β-cristobalite silica (I-42d), -2% uniaxial strain along [110] by sX-LDA => calculated band gap E_g 7.45 eV [experimental value: unstrained SiO2 (phase not stated): band gap = 9.0 eV (indirect)]